Computed values

MoReS2Te2 (Imm2), -1% biaxial strain in the (001) plane by PET-OMAD-S (machine-learned potential) → strain energy 1.355 meV per atom, mean in-plane stress σ_∥ (positive = tensile) -1.057 GPa
NaVO2 (C2/m), +0.8% biaxial strain in the (100) plane by PET-OMat-S (machine-learned potential) → V/N 11 Å³ per atom